formula	space group	functional	result
Mg5Ga3	I4/mcm, tetragonal	a learned potential, on a structure that the potential relaxed and DFT didn't	volume after relaxation with a machine-learning interatomic potential instead of DFT 20.06 Å^3/atom; formation energy from a machine-learning potential on its own relaxed structure without DFT relaxation -0.099 eV per atom; ΔE_MLIP vs. competing phases (MLIP-relaxed, not DFT-relaxed) 37 meV atom⁻¹
LiAu2P	I41/amd, tetragonal	r2SCAN+rVV10	net magnetization 0.00 μB/atom